Computed values

According to r2SCAN, HfAg₂Cs₂Se₄ (space group C222) has an enthalpy of formation of -1.17 eV per atom.
According to SCAN, MoAs₂ (space group Cmc2₁) (at 3 GPa) has an electronic density of states near the Fermi level (within about 0.2 eV) of 0.158 states/eV per atom.